Calculated properties

[DFT (r2SCAN)] Ba2 H5 Ni1 in #107: calculated band gap = 0.42 eV
[hybrid DFT (HSE06)] Ba1 H4 Pt1 in #15: calculated band gap = 3.71 eV
[DFT (r2SCAN)] LaNi4PdAs3 in Cmcm: calculated band gap = 0.00 eV
[DFT-PBE] La3 N1 Pb1 in #221: calculated band gap = 0.00 eV